HSE06+D3(BJ) predicts that Al$_{4}$S$_{4}$TeSe (Cm, no. 8) ((100) biaxial strain, ε = -4.5%) has a calculated energy band gap of 0.75 eV.

GFN1-xTB (tight binding) predicts that rhombohedral boron nitride (uniaxial strain ∥ [11$\bar{2}$0]: -3%) has an energy relative to the unstrained structure of 21.04 meV atom⁻¹ and a uniaxial stress (tension positive) of -24.64 GPa.

DFT-LDA gives In2TeS (Pmn21) (-1.2% uniaxial strain along [001]) a calculated direct band gap of 0.958 eV.

PET-OMAD-S (machine-learned potential) gives iron (Fm$\bar{3}$m, no. 225) (pressure: 7.5 GPa) a bulk modulus B of 338 GPa. Measurements on Fe (bcc, Im-3m) at ambient pressure find a bulk modulus of 173 GPa.